{"compound": "Zn2SiO4", "space_group": "I-42d", "system": "Sc substituting for Zn, 1 in 8", "method": "r2SCAN+rVV10", "ΔE_sub [eV]": -2.5}
{"compound": "Ti2TaNbN4", "space_group": "I4/mmm, tetragonal", "system": "C_N (next to 1 Nb, 1 Ta and 4 Ti), substitution level 1/20", "method": "optB88-vdW", "remark": "doubtful: it includes the strain energy of another functional's geometry", "ΔE_sub [eV]": 1.6}
{"compound": "ZnIn3AsSe4", "space_group": "P1", "system": "Hf substituting for In (site 2 of 3), 1 in 12", "method": "vdW-DF-cx", "remark": "doubtful: it includes the strain energy of another functional's geometry", "ΔE_sub [eV]": 0.0}
{"compound": "K2AgCuTe2", "space_group": "P-6m2, hexagonal", "system": "Ba_K, substitution level 1/8", "method": "r2SCAN", "remark": "doubtful", "ΔE_sub [eV]": -0.2}
{"compound": "Bi3SbSeTe5", "space_group": "R3m, rhombohedral", "system": "S_Se, substitution level 1/4", "method": "rVV10", "ΔE_sub [eV]": -0.1}
{"compound": "Sr8Sb5Te", "space_group": "I-4, tetragonal", "system": "Ca_Sr (site 1 of 2), substitution level 1/16", "method": "r2SCAN", "ΔE_sub [eV]": 0.2}
{"compound": "AgCuAl2S4", "space_group": "I-42m, tetragonal", "system": "Co_Al, substitution level 1/8", "method": "r2SCAN+rVV10", "ΔE_sub [eV]": 2.3}
{"compound": "α-Sn", "space_group": "Fd-3m", "system": "Ca substituting for Sn, 1 in 32", "method": "r2SCAN+D3(BJ)", "ΔE_sub [eV]": 1.0}
{"compound": "Zr2Pd9Ge", "space_group": "P4/mmm", "system": "Ti substituting for Zr, 1 in 4", "method": "r2SCAN", "ΔE_sub [eV]": 0.8}
{"compound": "Ti2MoSi2", "space_group": "P4/mbm", "system": "Cr substituting for Mo, 1 in 6", "method": "LDA", "remark": "doubtful: it includes the strain energy of another functional's geometry", "ΔE_sub [eV]": 0.7}
{"compound": "Mg2Cd4Se3Te3", "space_group": "Cm, monoclinic", "system": "Zn_Mg (next to 3 Se and 1 Te), substitution level 1/6", "method": "r2SCAN", "ΔE_sub [eV]": 1.4}
{"compound": "Sb2Se2Te", "space_group": "R-3m, rhombohedral", "system": "I_Te, substitution level 1/7", "method": "PET-OMat-S+D3(BJ) (machine-learned potential)", "ΔE_sub [eV]": -0.5}